{"compound": "Cu2 Hf2 Pd1(100) surface", "space_group": "P4/mbm, No. 127", "system": "13.6 Å film", "method": "r²SCAN+D3(BJ)-ATM", "average DOS within approximately ±0.2 eV of the Fermi level [states/eV per atom]": 0.776}